First-principles data

We ran PET-MAD-S 1.6 (machine-learned potential) on BaAl2S4 in P4/nbm and found that its C44 is 20.23 GPa, its ν_VRH is 0.248, its longitudinal acoustic velocity (polycrystalline average) is 4.658 km/s, its isotropic aggregate VS is 2.695 km/s and its elastic-constant Debye temperature TD is 301.4 K.